Computed values

Calculations on ZrSiO4 [I41/amd] (-4.5% uniaxial strain along [110], other dimensions held) with DFT-PBE yield a lowest optical phonon at the zone centre (negative if imaginary) of 95.26 cm⁻¹, a mean electronic relative permittivity of 4.144 and a long-wavelength refractive index (mean over directions) of 2.036. Experiment gives unstrained ZrSiO4 (zircon, I41/amd) an electronic permittivity of 3.84 (above 10^12 Hz) and a refractive index of 1.92 (at 589 nm, 298 K). With GFN1-xTB (tight binding), we obtain for ordered InP0.875As0.125 [R3, rhombohedral] ([0001] axis strained uniaxially by -2.4%) an energy relative to the unstrained cell of 3.468 meV/atom and a uniaxial stress, positive in tension of -1.876 GPa.